Crystal	Space group	Method	Density [g/cm³]	Mean distance to the nearest neighbour [Å]	Mean distance from Na to its 3 nearest neighbours [Å]	Mean distance from K to its 3 nearest neighbours [Å]
KNaO	P3m1, No. 156	DFT-PBEsol	2.166	2.402	2.292	2.623